DFT results

harmonic transition-state theory on optB88-vdW//rev-vdW-DF2 run on MoO2Cl2* → MoO2Cl* + Cl* on Mo(321) precovered with 7.2 CO/nm², lateral cell area: 1.11 nm² (remark: the same calculation in rev-vdW-DF2 missed its lab check on clean surfaces' barriers; the barrier may be too high, as the path starts above the reactants' lowest state; the surface itself rearranges; the layer rearranges into a higher form than its reference, and a lower one may exist; may be too fast, as any rise to the separated fragments isn't counted) finished: log10 of the reactive sticking probability at 300 °C, assuming no blocking by the layer = 0.0
harmonic transition-state theory on r2SCAN+rVV10//rev-vdW-DF2 run on elementary step (CH3)3CNH2(ad) → CH3C(CH2)(CH3)NH2(ad) + H(ad) on acac-modified Ir(111) (ligand density 3.1 nm⁻²), 1.61 nm² cell, acac: acetylacetonate (remark: the same calculation in rev-vdW-DF2 missed its lab check on clean surfaces' barriers; the layer has a lower arrangement that the search missed; the layer rearranges into a higher form than its reference, and a lower one may exist; the search may have missed a lower arrangement of the layer; any barrier to entering the layer is left out; may be too fast, as any rise to the separated fragments isn't counted) finished: log10 of the reactive sticking probability at 300 °C, assuming no blocking by the layer = -4.7